First-principles data

rhombohedral Mg₂YCu₂Ge₂ [R3̄m], Sn_Ge center, 1 in 8
functional: r2SCAN
substitution energy E_sub: 0.52 eV

monoclinic TiPtS₂Se₂ [Pm], I_Se center (next to 1 Pt and 2 Ti), 1 in 8
functional: PET-MAD-S 1.6 (machine-learned potential)
remark: doubtful: it includes the strain energy of another functional's geometry
substitution energy E_sub: 0.22 eV